Crystal, Symmetry, observed, Functional, Result
In2O, Pn-3m, In2O (phase not stated): density 6.99 g/cm³, DFT-r2SCAN, density 6.45 g/cm³; energy above the convex hull of competing phases 633 meV/atom; cohesive energy (E_coh) 2.94 eV per atom; N(E_F) 0.41 per eV per atom
Mg3 O4 V1, R3̄m, -, DFT-r2SCAN, density 4.14 g/cm³; energy above the convex hull of competing phases 9 meV/atom; cohesive energy (E_coh) 5.43 eV per atom